Computed values

PBE+D2 predicts that orthorhombic Si2GeO6 (space group C222) (remark: doubtful) has a reciprocal of the direction-averaged inverse hole effective mass of 3.042 m_e.
GFN1-xTB (tight binding) predicts that hexagonal ordered W0.75Mo0.25S2 (space group P-6m2) (sheared by +1.5% between the [1-100] and [0001] axes) has a reciprocal of the direction-averaged inverse hole effective mass of 0.703 m_e, a strain energy Es of 0.125 meV per atom and a shear stress of 0.157 GPa.
DFT (PBE) predicts that monoclinic ordered YSc1.5In0.5N3 (space group Cm) (-3.6% biaxial strain parallel to (001), zero out-of-plane strain) has a reciprocal of the direction-averaged inverse hole effective mass of 0.399 m_e, a strain energy Es of 49.85 meV per atom and an avg. in-plane stress (+ = tension) of -18.42 GPa.
DFT (PBEsol) gives trigonal ScAlSb2 (space group P3m1) (remark: doubtful) a reciprocal of the direction-averaged inverse hole effective mass of 0.383 m_e.
RPBE predicts that rhombohedral ScIn2AlO6 (space group R3) (-1% uniaxial strain parallel to [0001]) (remark: doubtful) has a reciprocal of the direction-averaged inverse hole effective mass of 2.988 m_e.
DFT (PBE) gives rhombohedral MgCaO2 (space group R-3m) (-2% isotropic strain within the (11-20) plane) a reciprocal of the direction-averaged inverse hole effective mass of 0.905 m_e, a strain energy Es of 8.059 meV per atom and an avg. in-plane stress (+ = tension) of -5.638 GPa.
DFT (PBEsol) predicts that a 2D sheet of ordered InTe0.25Se0.25S0.5 (+1% in-plane uniaxial strain perpendicular to the shortest lattice vector) has a reciprocal of the direction-averaged inverse hole effective mass of 0.293 m_e.
optB88-vdW predicts that cubic ordered Ga0.5Al0.5Sb (space group F-43m) has a reciprocal of the direction-averaged inverse hole effective mass of 0.088 m_e.
DFT (PBE) gives rhombohedral ordered K0.5Li0.5NbO3 (space group R3) (constrained to the LiAgNb2O6 lattice) (remark: doubtful) a reciprocal of the direction-averaged inverse hole effective mass of 7.649 m_e.
DFT (PBEsol) gives tetragonal SnHfO2S (space group P4/mmm) (under an applied pressure of 4 GPa) a reciprocal of the direction-averaged inverse hole effective mass of 0.102 m_e.
WC gives rhombohedral CuAlC2O6 (space group R-3) (remark: doubtful) a reciprocal of the direction-averaged inverse hole effective mass of 5.046 m_e.
DFT (PBE) predicts that Li2TaNbO6 (space group R-3) has a reciprocal of the direction-averaged inverse hole effective mass of 1.775 m_e, a G_Hill of 98.51 GPa, a Hill-averaged Young's modulus of 240.4 GPa, a single-crystal elastic constant C11 of 264.5 GPa and a single-crystal elastic constant C12 of 50.39 GPa.
DFT (PBE) gives orthorhombic Ba2SrZr3O9 (space group Cmmm) (remark: doubtful) a reciprocal of the direction-averaged inverse hole effective mass of 1.183 m_e.
DFT (PBEsol) predicts that YSc3Al2N6 (space group C2) (+2% biaxial strain in the (001) plane) has a reciprocal of the direction-averaged inverse hole effective mass of 0.399 m_e.
BLYP predicts that Ba2ZnTeO6 (space group Fm-3m) (+2% biaxial strain in the (001) plane, other dimensions held) (remark: doubtful) has a reciprocal of the direction-averaged inverse hole effective mass of 1.292 m_e.
r2SCAN+D3(BJ) predicts that tetragonal HgCl (space group I4/mmm) (-2% isotropic strain within the (100) plane) (remark: doubtful) has a reciprocal of the direction-averaged inverse hole effective mass of 1.088 m_e.
DFT (PBE) predicts that GeHf5N8 (space group I-4) (remark: doubtful) has a reciprocal of the direction-averaged inverse hole effective mass of 1.670 m_e.
DFT (PBEsol) predicts that rhombohedral InAlO3 (space group R3) has a reciprocal of the direction-averaged inverse hole effective mass of 2.079 m_e.
revPBE predicts that InB2N3 (space group Amm2) (remark: doubtful) has a reciprocal of the direction-averaged inverse hole effective mass of 0.713 m_e.
DFT (PBE) gives orthorhombic BaSi6N8 (space group Imm2) a reciprocal of the direction-averaged inverse hole effective mass of 1.751 m_e.
WC gives tetragonal NaLiHgTe2 (space group P-4m2) a reciprocal of the direction-averaged inverse hole effective mass of 0.169 m_e.
PBE+D3 predicts that tetragonal BaSe2 (space group I4/mmm) has a reciprocal of the direction-averaged inverse hole effective mass of 0.749 m_e.
PBEsol+D3 gives Ga5PSb4 (space group I-4) a reciprocal of the direction-averaged inverse hole effective mass of 0.055 m_e.
DFT (PBE) predicts that rhombohedral Mg6ZnSe7 (space group R-3m) has a reciprocal of the direction-averaged inverse hole effective mass of 0.670 m_e.
PW91 predicts that tetragonal ordered Ga0.4Al0.6N (space group I-4m2) (under an applied pressure of 6 GPa) (remark: doubtful) has a reciprocal of the direction-averaged inverse hole effective mass of 0.689 m_e.
DFT (LDA) gives scacchite (MnCl2) (remark: not the ground state; doubtful) a reciprocal of the direction-averaged inverse hole effective mass of 1.404 m_e.
mBJ predicts that tetragonal Pb2SnTiO6 (space group P4/mmm) (remark: doubtful) has a reciprocal of the direction-averaged inverse hole effective mass of 0.584 m_e.
WC gives Cs2TiBr3I3 (space group R3m) a reciprocal of the direction-averaged inverse hole effective mass of 0.747 m_e.
PBE+D4 gives rhombohedral LaBiAl2O6 (space group R32) a reciprocal of the direction-averaged inverse hole effective mass of 1.819 m_e.
r2SCAN+D3(BJ)-ATM gives cubic ordered InSb0.25P0.75 (space group P-43m) a reciprocal of the direction-averaged inverse hole effective mass of 0.101 m_e, a G_Hill of 30.27 GPa, a Hill-averaged Young's modulus of 78.17 GPa, a single-crystal elastic constant C11 of 89.11 GPa and a single-crystal elastic constant C12 of 48.98 GPa.
DFT (LDA) predicts that novgorodovaite (CaCH2O3Cl) (-1% isotropic strain within the (001) plane) (remark: doubtful) has a reciprocal of the direction-averaged inverse hole effective mass of 2.507 m_e.
PBE+D3(BJ) gives LiBO2 (space group P21/c) (-2.25% uniaxial strain along [001]) (remark: doubtful) a reciprocal of the direction-averaged inverse hole effective mass of 2.166 m_e.